Computed values

compound & space group & system & theory & remark & result \\
\hline
baddeleyite (zirconium(IV) oxide) & - & La$_{\mathrm{Zr}}$ defect, charge +1, spin 1, about C1 symmetry, nucleus: Zr with 7 O at 2.03 to 2.45 Å, 2.06 Å from the atom with the most spin & r2SCAN on HSE06 geometries & a lower, rearranged state exists & quadrupole coupling eQVzz/h of ⁹¹Zr 28.8 MHz; net spin on the atom (in its Voronoi cell) -0.014 electrons \\
HfZrO4 & Pc & Sb on Hf's site, polar orthorhombic phase, Hf and Zr in alternate (001) planes, charge -2, spin 1/2, about C1 symmetry, nucleus: Zr with 7 O at 2.13 to 2.35 Å, with the most spin & PBEsol on HSE06 geometries & not checked against measurements; this charge is never the stable one; a lower, rearranged state exists; the sign means little, as η is near 1 & quadrupole coupling eQVzz/h of ⁹¹Zr -24.6 MHz \\